At the DFT-PBEsol level, the band of the C-H stretch of CH bonded to three Si (12 modes per cell) on H-terminated 4H-SiC(000-1) (one H per surface C atom) (simulation cell of 1.0 nm²) (remark: not checked against measurements) shows an integrated IR absorption intensity per cell, polarised along the surface normal of 16 km/mol.
At the PBEsol on HSE06 geometries level, substitutional Co in diamond cubic elemental silicon (Fd-3m, no. 227) (charge 0, spin 1/2, about C3v symmetry, nucleus: Si with 1 Co at 2.33 Å and 3 Si at 2.34 to 2.38 Å, 2.33 Å from the atom with the most spin, mean of 3 alike) (remark: not fully relaxed; another electronic state than HSE06's; may be spin-contaminated; the isotropic part lacks core polarization) shows a ²⁹Si a_iso of 8.24 MHz and a b(²⁹Si) (A∥ = a + 2b) of -1.03 MHz.